{"formula": "amorphous Ga-Zn mixed oxide with a molar Ga-to-Zn ratio of 1:2", "case": "O atom (bonded to 1 Ga and 2 Zn; 2.62 Å from the defect) at an O vacancy with one H 3.8 Å away (charge -1; as H on metal; the missing O was bonded to 2 Ga and 1 Zn; the metals nearest to the vacant site are Zn at 1.7 Å, Ga at 1.8 Å, Zn at 2.1 Å, Zn at 2.4 Å and Zn at 2.8 Å)", "xc": "r2SCAN", "remark": "such values missed their lab check; a learned potential made the glass; metals trap two of the electrons, and in HSE06 such forms are almost never as stable as charge +1", "¹⁷O NMR quadrupolar coupling parameter C_Q [MHz]": 4.05, "EFG tensor asymmetry": 0.68}
{"formula": "Ru", "sg": "P63/mmc", "case": "Al-Ti pair (Al on Ru's site and Ti on Ru's site), cell with 96 lattice sites, actual separation 2.79 Å, nominal site separation 2.71 Å, 4 mutual host neighbours", "xc": "r2SCAN", "relaxation volume change ΔV_rel on pairing [Å³]": 0.2, "largest shift in position of any host atom [Å]": 0.04, "QTAIM atomic charge q(Al) [e]": 1.92, "shortest Al-Ru interatomic distance [Å]": 2.64, "displacement of Al from the ideal lattice site [Å]": 0.06, "QTAIM atomic charge q(Ti) [e]": 1.41}
{"formula": "C", "sg": "Fd-3m", "case": "Mg on C's site next to Sn on C's site, in its lowest form at each charge", "xc": "HSE06", "lowest eigenvalue of the elastic dipole tensor in charge state 0 (positive for lattice expansion) [eV]": 32.8, "intermediate eigenvalue of the elastic dipole tensor in charge state 0 (positive for lattice expansion) [eV]": 81.7, "maximum eigenvalue of the elastic dipole tensor Pij for q = 0 (positive = expansive) [eV]": 81.7}
{"formula": "gaseous InMe2Cl", "case": "name: chlorodimethylindium", "xc": "binary-encounter-Bethe (BEB) theory on G0W0 levels//ωB97X-D3(BJ)", "remark": "not checked against measurements", "Maxwellian EII rate coefficient at kT_e = 2 eV [m³/s]": 3.8e-16, "Maxwellian EII rate coefficient at kT_e = 3 eV [m³/s]": 3.2e-15, "Maxwellian EII rate coefficient at kT_e = 5 eV [m³/s]": 2.1e-14, "Maxwellian EII rate coefficient at kT_e = 10 eV [m³/s]": 1e-13}
{"formula": "H3PO4-mediated Si–N bond cleavage in the Si(NH2)3-NH2 cluster model of SiN_x in water", "case": "4 additional explicit water molecules, 1 M etchant, associative mechanism", "xc": "B3LYP-D4/C-PCM", "remark": "this method missed its lab check; ωB97M-V's Si-N barriers are far below those from measured etch rates", "free energy difference at 25 °C between the two points that fix the ωB97M-V barrier (upper minus lower) [kJ/mol]": 47.8}
{"formula": "reaction of Si(NH2)2(OH)-NH2 (cluster model of silicon nitride) with HO2⁻ in water that cleaves the Si-N bond of the cluster while leaving the O-O bond of HO2⁻ intact", "case": "3 additional explicit water molecules, 1 M etchant, associative mechanism", "xc": "ωB97M-V/SMD//B3LYP-D4", "remark": "this method missed its lab check", "electronic complexation energy (reactant complex minus separated reactants) [kJ/mol]": -57.6, "TS1 electronic energy relative to the free reactants (Si-O bond forms) [kJ/mol]": -23.4, "electronic energy change from the separated reactants to the first intermediate (adduct) [kJ/mol]": -49.6, "second-step (H transfer) transition-state electronic energy relative to the reactants at infinite separation [kJ/mol]": -28.8, "relative electronic energy of the second intermediate (adduct, separated reactants set to zero) [kJ/mol]": -70.2, "electronic energy ΔE of the third TS (transfer of H) measured from the isolated reactants [kJ/mol]": -52.8}
{"formula": "SiH3CH3 adsorbed on Si-terminated MnP-type RhSi(011) (axes b < a < c) precovered with 20.2 Rh per nm²", "case": "supercell area of 1.58 nm²", "xc": "RPBE//rev-vdW-DF2", "remark": "the same calculation in rev-vdW-DF2 missed its lab check on clean surfaces; it may split as it lands", "surface binding energy of the adsorbate, Eb (negative if bound) [eV]": -0.50, "adsorption energy penalty vs. the clean surface (positive = weaker binding) [eV]": -0.67}
{"formula": "Al at the Σ3 (111)[1-10] symmetric tilt grain boundary of bcc W", "case": "1 solute atom per 0.70 nm²", "xc": "PBEsol", "remark": "the same calculation in r2SCAN missed its lab check", "ΔE_seg for the most stable segregation site, bulk W substitutional reference (negative = attractive) [eV]": -0.31}
{"formula": "HfO2", "sg": "Pca21", "case": "N on O's site next to Sc on Hf's site, charge +3, spin 1/2, on the O site with 3 Hf at a mean 2.10 Å, about C1 symmetry, nucleus: O with 4 Hf at 2.12 to 2.28 Å, 2.51 Å from the atom with the most spin", "xc": "r2SCAN on HSE06 geometries", "remark": "the electron may be partly the host's own", "¹⁷O quadrupole coupling constant [MHz]": -1.44, "integrated spin magnetization in the atom's Voronoi volume [electrons]": 0.020}
{"formula": "SiHCl3* → SiCl3* + H* on the Si-terminated NbSi2(10-12) surface with 3.9 N(CH3)2/nm² preadsorbed", "case": "supercell area of 1.53 nm²", "xc": "RPBE//rev-vdW-DF2", "remark": "the surface itself rearranges; the barrier may be too low, as DFT didn't follow the whole path", "energy of the activated complex relative to the reactant in the gas phase [eV]": 1.66}
{"formula": "the reaction Co(iPr-amd)2* → Co(CH3CH(CH2)NC(CH3)NCH(CH3)CH3)(iPr-amd)* + H* on Co/Si-terminated CoSi(100) precovered with 10.2 H per nm²", "case": "1.56 nm² cell, iPr-amd: N,N'-diisopropylacetamidinate", "xc": "harmonic transition-state theory on RPBE//rev-vdW-DF2", "remark": "may be too fast, as any rise to the separated fragments isn't counted; may be bound too weakly, as this method favours another spin", "log10(sr) at 300 °C, with sr the reactive sticking coefficient without blocking by the layer": -38.0}
{"formula": "AlP", "sg": "F-43m", "case": "pure shear stress on the (111) plane in the [11-2] direction", "xc": "r2SCAN", "E_strain at shear strain γ = 21% [meV/atom]": 94.0, "E_strain at shear strain γ = 24.5% [meV/atom]": 122.9, "E_strain at shear strain γ = 28% [meV/atom]": 154.2, "E_strain at shear strain γ = 31.5% [meV/atom]": 187.8, "E_strain at shear strain γ = 35% [meV/atom]": 222.9, "E_strain at shear strain γ = 38.5% [meV/atom]": 259.2}
{"formula": "acetic acid adsorbed on α-quartz SiO2(0001) with 9.7 F per nm²", "case": "coverage 0.70 per nm², intact", "xc": "r2SCAN+rVV10", "deformation energy of the substrate [eV]": 0.18, "deformation energy of the adsorbate [eV]": 0.01, "adsorbate-surface interaction energy E_int at the adsorbed geometry [eV]": -0.65, "E_ads,nl (nonlocal dispersion part of the adsorption energy) [eV]": -0.18}
{"formula": "bare Ta(110)", "case": "Ru atom (in C8H10O2Ru; bonded to 6 C, and to 3 Ta of the surface) of the adsorbed product of the step Ru(dmbd)(CO)3 → Ru(dmbd)(CO)2* + CO* (dmbd = 2,3-dimethylbutadiene), coverage 0.81 per nm²", "xc": "r2SCAN on r2SCAN+rVV10 geometries", "remark": "the product may have lower forms", "Bader effective charge of ruthenium in the ground state [e]": 0.20, "Ru Bader charge (core-hole state, incl. hole charge) [e]": -0.13, "adsorbate's uptake of Bader electrons in response to core ionisation (overstates the charge transfer)": 1.02}
{"formula": "a-InGaZnO4 at a surface coverage of 6.9 OH/nm²", "case": "reaction OH* + aniline → NHPh* + H2O (surface group's replacement), cell area 1.16 nm²", "xc": "transition-state theory on r2SCAN+rVV10", "remark": "not checked against measurements; a higher saddle may lie on the way; one patch of a glass that a learned potential made; the barrier may be largely the molecule's release from another site; the products lie above the transition state", "log10 of the barrier-crossing rate in s⁻¹ per vacant site from the gas phase at 300 °C and 1 Torr": 4.4, "log10 of the barrier-crossing rate in s⁻¹ per vacant site from the gas phase at 400 °C and 1 Torr": 3.8, "log10 of the rate constant (s⁻¹) for reaction from the adsorbed state at 100 °C": 3.3, "log10 of the rate constant (s⁻¹) for reaction from the adsorbed state at 200 °C": 5.4, "log10 of the rate constant (s⁻¹) for reaction from the adsorbed state at 300 °C": 6.7, "log10 of the rate constant (s⁻¹) for reaction from the adsorbed state at 400 °C": 7.7}
{"formula": "zircon (ZrSiO4)", "case": "Ta-on-Si substitution (TaSi)", "xc": "r2SCAN with HSE06 band edges", "remark": "spin-orbit coupling matters here, and is left out; less sure for a partly filled d or f shell; the carriers may be the host's own; a charge may not be stable; the host's gap may be too narrow; this method missed its lab check", "ε(0/2-) − Ev [eV]": 5.86, "Ec − ε(0/2-) [eV]": 0.59, "ε(2-/3-) − Ev [eV]": 6.15, "Ec − ε(2-/3-) [eV]": 0.30}
{"formula": "clean Mo(110) surface", "case": "band of the symmetric Mo-C stretch of C bonded to three Mo and O (one mode per cell) at the reacting site after the step Ru(dmbd)(CO)3 → Ru(dmbd)(CO)2* + CO* (dmbd = 2,3-dimethylbutadiene), 1.1 nm² surface cell", "xc": "PBEsol", "remark": "the product may have lower forms", "mean length of the bonds involved in the stretch [Å]": 2.092}
{"formula": "IrSi", "sg": "Pnma", "case": "Ar trapped at a vacancy of Si", "xc": "r2SCAN+rVV10 on rescaled r2SCAN geometries", "remark": "not checked against measurements; the small cell strains the interstitial, raising its energy", "base-10 logarithm of the number of vacancies per host atom needed to bind half of the argon atoms at 100 °C": -47.6, "base-10 logarithm of the number of vacancies per host atom needed to bind half of the argon atoms at 400 °C": -26.5, "base-10 logarithm of the number of vacancies per host atom needed to bind half of the argon atoms at 800 °C": -16.8}
{"formula": "reaction Hf(N(CH3)2)4(NH3)* → Hf(HN(CH3)2)(N(CH3)2)3(NH2)* on Hf/N-terminated HfN(100)", "xc": "optB88-vdW//rev-vdW-DF2", "remark": "this method puts whole depositions too far uphill", "reaction energy E_rxn, non-interacting separate adsorbates [eV]": -1.08}
{"formula": "amorphous Ga-Zn mixed oxide with a molar Ga-to-Zn ratio of 1:5", "case": "O atom (bonded to 1 Ga and 3 Zn; 3.43 Å from the defect) at interstitial H (charge -1; as a hydroxyl; nearest metals Zn at 2.2 Å, Zn at 2.4 Å, Zn at 2.4 Å, Zn at 2.4 Å and Zn at 2.8 Å)", "xc": "LAK on r2SCAN geometries", "remark": "such values missed their lab check; a learned potential made the glass; it may ionize in a larger cell; metals trap two of the electrons, and in HSE06 such forms are almost never as stable as charge +1; includes a lasting rearrangement of the glass", "¹⁷O NMR quadrupolar coupling parameter C_Q [MHz]": -2.60}
{"formula": "zinc-blende GaAs", "sg": "F-43m", "case": "Sn on Ga's site next to a vacancy of As, net spin 1 μB at charge +1 and 0 μB at charge 0, in a metastable form at charge +1", "xc": "DD-r2SCAN", "remark": "one charge is never the lowest (negative U); such values missed their lab check", "Franck–Condon energy EFC in final charge state +1, from the ground-state geometry of initial charge state 0 [eV]": 0.44, "Franck–Condon energy EFC in final charge state 0, from the ground-state geometry of initial charge state +1 [eV]": 0.62}
{"formula": "Si(100)-(2×1) with coadsorbed NH2 and H (one pair per dimer, all NH2 along one edge of the dimer row)", "case": "band of the Si-H stretch of SiH bonded to three Si (one mode per cell) at the reacting site before the step N-H* + Hf(NEtMe)4 → N-Hf(NEtMe)3* + HNEtMe, 1.2 nm² surface cell", "xc": "r2SCAN+rVV10", "mean length of the bonds involved in the stretch [Å]": 1.498, "longitudinal Cartesian force constant between the bonded atoms [eV/Å²]": 15.5}
{"formula": "amorphous In-Zn mixed oxide with a molar In-to-Zn ratio of 1:5", "case": "Zn atom (bonded to 4 O; 3.31 Å from the defect) at an O vacancy with one H 2.3 Å away (charge -1; as H on metal; the missing O was bonded to 1 In and 4 Zn; the metals nearest to the vacant site are Zn at 1.5 Å, Zn at 1.7 Å, Zn at 2.0 Å, Zn at 2.4 Å and In at 2.4 Å)", "xc": "LAK on r2SCAN geometries", "remark": "such values missed their lab check; a learned potential made the glass; it may ionize in a larger cell; metals trap two of the electrons, and in HSE06 such forms are almost never as stable as charge +1", "C_Q (e²qQ/h) of ⁶⁷Zn [MHz]": -11.0}
{"formula": "Pd2Si", "sg": "P-62m", "case": "Fe2P-type structure, in tension along [10-10], other stresses relaxed", "xc": "r2SCAN", "remark": "past the first instability in r2SCAN", "lateral strain ε_lat parallel to [-12-10] at 5% axial extension [%]": -1.0, "lateral strain ε_lat parallel to [-12-10] at 7.5% axial extension [%]": -0.7, "lateral strain ε_lat parallel to [-12-10] at 10% axial extension [%]": -0.3, "lateral strain ε_lat parallel to [-12-10] at 12.5% axial extension [%]": 0.6, "lateral strain ε_lat parallel to [-12-10] at 15% axial extension [%]": 1.1, "lateral strain ε_lat parallel to [-12-10] at 17.5% axial extension [%]": 1.2}
{"formula": "reaction RhCp(CO)2* → Rh(CO)2* + (Cp)* on Rh(211) precovered with 7.9 O per nm²", "case": "supercell area of 1.78 nm²", "xc": "r2SCAN+rVV10//rev-vdW-DF2", "remark": "the same calculation in rev-vdW-DF2 missed its lab check on clean surfaces' barriers; the layer rearranges into a higher form than its reference, and a lower one may exist; the slab's lower magnetic state isn't used; the clean surface's value is doubtful", "TS energy shift, covered minus clean surface, gas-referenced [eV]": 2.85}
{"formula": "Ti5Si3", "sg": "P63/mcm", "case": "Cr on Ti's site, the lowest of the inequivalent sites, rich limits set by the pure elements or spontaneous vacancies, ignoring other compounds", "xc": "RPBE on r2SCAN geometries", "remark": "not checked against measurements", "dissolution energy of Cr from bulk Cr (Ti-rich) [eV]": 0.48, "dissolution energy of Cr from bulk Cr (Si-rich) [eV]": -0.72}
{"formula": "hydroxylated h-La2O3(0001) (10.0 OH nm⁻²)", "case": "band of the O-H stretch of weakly hydrogen-bonded OH bonded to three La (the lower in wavenumber of 2 such; one mode per cell) at the reacting site before the step O-HfCl3* + H2O → O-HfCl2(OH)* + HCl (earlier: HfCl4 binds at O-H and loses Cl as HCl), 1.2 nm² surface cell", "xc": "rev-vdW-DF2", "remark": "such values missed their lab check in r2SCAN+rVV10; one of several forms of this termination", "harmonic frequency [cm-1]": 3537}
{"formula": "amorphous Ga-Zn mixed oxide with a molar Ga-to-Zn ratio of 5:1", "case": "Ga atom (bonded to 4 O; 3.72 Å from the defect) at interstitial H (charge +1; as a hydroxyl; nearest metals Ga at 2.4 Å, Ga at 2.5 Å, Ga at 2.5 Å, Zn at 3.0 Å and Ga at 3.1 Å)", "xc": "HSE06 on r2SCAN geometries", "remark": "such values missed their lab check; a learned potential made the glass", "C_Q(⁷¹Ga) [MHz]": -12.2}
{"formula": "CuAl2", "sg": "I4/mcm", "case": "Ca diffusing by the vacancy mechanism, replacing aluminum, with an aluminum-site vacancy as its partner", "xc": "r2SCAN", "remark": "this method missed its lab check; an upper bound", "activation energy of diffusion at a fixed vacancy concentration [eV]": 0.60}
{"formula": "a Si dangling bond (backed by three O) near the interface of SiO2 on Si0.75Ge0.25(001) strained to Si", "case": "3.6 Å into the amorphous SiO2 from interface 2, total charge 0, reaction: Si-H + H2S → Si-SH + H2", "xc": "r2SCAN + transition-state theory with a kT/h prefactor", "remark": "one path at one site in one model; not checked against measurements", "log10 of the forward rate constant (s⁻¹) from the ZPE-corrected barrier at 125 °C": -7.5, "log10 of the forward rate constant (s⁻¹) from the ZPE-corrected barrier at 400 °C": 1.1}
{"formula": "amorphous Ga-Zn oxide (Ga:Zn = 2:1)", "case": "O atom (bonded to 1 Ga and 2 Zn; 3.18 Å from the defect) at an O vacancy holding one H (charge +1; as H on metal; the missing O was bonded to 2 Ga and 1 Zn; nearest metals Ga at 1.6 Å, Zn at 1.9 Å, Ga at 2.1 Å, Zn at 3.4 Å and Zn at 3.7 Å)", "xc": "r2SCAN", "remark": "such values missed their lab check; a learned potential made the glass", "¹⁷O NMR quadrupolar coupling parameter C_Q [MHz]": 3.37, "EFG tensor asymmetry": 0.88}
{"formula": "the gas-phase dissociative ionization e⁻ + Ru(CO)3(NH3) → Ru(CO)3⁺ + NH3 + 2 e⁻", "xc": "CCSD(T)//ωB97X-D3(BJ)", "remark": "not checked against measurements; some of this molecule's thresholds have a large triples correction", "thermochemical threshold at 0 K [eV]": 9.03}